Compound & Space group & System & Method & Calculated VBM–CBM gap [eV] & measured \\
\hline
AgPtB & No. 164 & - & HSE12s & 0.00 & - \\
rock salt cadmium(II) telluride & - & +0.75% biaxial strain in the (110) plane & SCAN & 0.00 & unstrained CdTe (phase not stated): band gap = 1.44 eV (298 K, one of two phases listed, phase not identified) \\
Re$_5$Ag$_3$ & No. 35 & - & HSE06 & 0.00 & - \\
La$_2$YIn$_3$Se$_6$ & No. 12 & - & HSE12s & 1.34 & - \\
Al$_3$Co & No. 71 & - & PBEsol+DMFT & 0.00 & - \\
Ge3Sn8C & P3m1 & +3% biaxial strain in the (0001) plane, other dimensions held & AM05 & 0.00 & - \\
AuGaCl$_4$ & No. 82 & - & r2SCANh & 3.33 & - \\
K$_3$Na$_2$Br$_5$ & No. 139 & - & evGW@r2SCAN & 7.37 & - \\